Calculated properties

At the PBEsol level, antimony replacing tellurium (SbTe) (site 1 of 3) in Cd7S3SeTe3 in Cm (1 out of 9) shows a calculated electronic gap between occupied and empty levels of 0.000 eV.
According to HSE06, a neutral selenium interstitial (Se_i) in ordered Zr0.5Ti1.5CSe in P3m1 (periodic cell with 32 atoms) has a calculated electronic gap between occupied and empty levels of 0.000 eV.